Simulation summary

formula & symmetry & functional & result \\
\hline
NaHg & Pm-3m & DFT (r2SCAN) & bulk modulus 22 GPa \\
Ga$_{23}$Sn$_6$IrO$_{48}$(10$\bar{1}$) & Cm & DFT (r2SCAN) & surface energy 0.91 J/m2 \\